Computed values

When O9Sr3W2 (R-3m) is calculated with r2SCAN+D3(BJ) (remark: doubtful: it includes the strain energy of another functional's geometry), the energy of formation is -2.96 eV per atom.
When RhRu (P-6m2) is calculated with RPA@r2SCAN, the energy of formation is 0.01 eV per atom.
When C4Hf3Ta (Pmmm) is calculated with LDA (remark: doubtful: it includes the strain energy of another functional's geometry), the energy of formation is -0.95 eV per atom.
When AlGaSSe2 (Cc) is calculated with PBEsol+D3, the energy of formation is -0.77 eV per atom.
When Au2GaSnSr (Imm2) is calculated with PBEsol, the energy of formation is -0.56 eV per atom.
When Be4OTe3 (P-43m) is calculated with PBEsol, the energy of formation is -0.59 eV per atom.
When CsFr2H3 (I4/mmm) is calculated with PBEsol, the energy of formation is -0.15 eV per atom.
We ran r2SCAN on ordered In0.25Ga0.75P0.75As0.25 (P3m1) and found that its energy of formation is -0.43 eV per atom.
When AsCdISr (R-3m) is calculated with rVV10, the energy of formation is -1.15 eV per atom.
When IrRhTaZn (I-4m2) is calculated with r2SCAN+rVV10, the energy of formation is -0.65 eV per atom.
We ran PBEsol on HfMoP (P-62m) and found that its energy of formation is -1.05 eV per atom.
When CuPt3 (I4/mmm) is calculated with MACE-MPA-0 (machine-learned potential), the energy of formation is -0.09 eV per atom.
We ran PET-OMAD-S (machine-learned potential) on ordered Cd0.4Zn0.6S0.8Se0.2 (R3m) and found that its energy of formation is -0.70 eV per atom.
When GaInN3Sc (P3m1) is calculated with MACE-MPA-0 (machine-learned potential), the energy of formation is -0.55 eV per atom.
When NaSr2LiCl6 (R3) is calculated with TPSS (remark: doubtful: it includes the strain energy of another functional's geometry), the energy of formation is -2.25 eV per atom.
We ran SCAN+rVV10 on LaH2Br (R-3m) and found that its energy of formation is -1.36 eV per atom.